{"formula": "GaSb", "sg": "F-43m", "case": "intrinsic Frank partial, Burgers vector 1/3⟨111⟩, line along ⟨110⟩, fault plane (111), lowest core structure found, dipole array with cores 18 Å apart", "xc": "dielectric-dependent r2SCAN hybrid on r2SCAN geometries", "remark": "the same calculation in HSE06 missed its lab check", "energy of the highest occupied state above the bulk valence band maximum, taken over both cores, for a bulk band gap of 0.7 eV [eV]": 0.05, "LUMO energy above the bulk valence-band edge, both cores considered, with a bulk bandgap of 0.7 eV [eV]": 0.59}
{"formula": "AlN", "sg": "P63mc", "case": "a-type threading dislocation, Burgers vector 1/3⟨11-20⟩, line along [0001], glide plane (1-100), core structure: open 10 ring, dipole array with cores 18 Å apart", "xc": "HSE06 on r2SCAN geometries", "remark": "this method missed its lab check", "highest occupied level relative to the bulk VBM (bulk band gap 5.59 eV) [eV]": 1.58, "LUMO energy above the bulk valence-band edge, with a bulk bandgap of 5.59 eV [eV]": 3.80}
{"formula": "GaP", "sg": "F-43m", "case": "intrinsic Frank partial, Burgers vector 1/3⟨111⟩, line along ⟨110⟩, fault plane (111), core structure: 5/7 ring, with every atom fourfold, dipole array with cores 16 Å apart", "xc": "HSE06 on r2SCAN geometries", "remark": "this method missed its lab check; the cell has little or no gap, so it may not be converged; bands overlap or are partly filled", "energy of the highest occupied state above the bulk valence band maximum, taken over both cores, for a bulk band gap of 2.23 eV [eV]": 1.12, "LUMO energy above the bulk valence-band edge, both cores considered, with a bulk bandgap of 2.23 eV [eV]": 1.15}
{"formula": "Ge", "sg": "Fd-3m", "case": "Shockley partial of 90° character, Burgers vector 1/6⟨112⟩, line along ⟨110⟩, glide plane (111), core structure: glide set, with the double-period reconstruction, dipole array with cores 20 Å apart", "xc": "HSE06 on r2SCAN geometries", "remark": "this method missed its lab check", "highest occupied level relative to the bulk VBM (bulk band gap 0.77 eV) [eV]": 0.04, "LUMO energy above the bulk valence-band edge, with a bulk bandgap of 0.77 eV [eV]": 0.60}
{"formula": "GaAs", "sg": "F-43m", "case": "intrinsic Frank partial, Burgers vector 1/3⟨111⟩, line along ⟨110⟩, fault plane (111), core structure: 5/7 ring, with every atom fourfold, dipole array with cores 17 Å apart", "xc": "dielectric-dependent r2SCAN hybrid on r2SCAN geometries", "remark": "the same calculation in HSE06 missed its lab check; the cell has little or no gap, so it may not be converged; an electronic state is unsure; bands overlap or are partly filled", "energy of the highest occupied state above the bulk valence band maximum, taken over both cores, for a bulk band gap of 1.37 eV [eV]": 0.57, "LUMO energy above the bulk valence-band edge, both cores considered, with a bulk bandgap of 1.37 eV [eV]": 0.77}
{"formula": "BP", "sg": "F-43m", "case": "perfect dislocation of pure screw character, Burgers vector 1/2⟨110⟩, line along ⟨110⟩, lowest core structure found, dipole array with cores 16 Å apart", "xc": "HSE06 on r2SCAN geometries", "remark": "this method missed its lab check", "highest occupied level relative to the bulk VBM (bulk band gap 1.96 eV) [eV]": 0.15, "LUMO energy above the bulk valence-band edge, with a bulk bandgap of 1.96 eV [eV]": 1.75}
{"formula": "CdTe", "sg": "F-43m", "case": "perfect dislocation of pure screw character, Burgers vector 1/2⟨110⟩, line along ⟨110⟩, core structure: shuffle set, in the middle of a six-membered ring, dipole array with cores 23 Å apart", "xc": "HSE06 on r2SCAN geometries", "remark": "this method missed its lab check", "highest occupied level relative to the bulk VBM (bulk band gap 1.52 eV) [eV]": 0.12, "LUMO energy above the bulk valence-band edge, with a bulk bandgap of 1.52 eV [eV]": 1.41}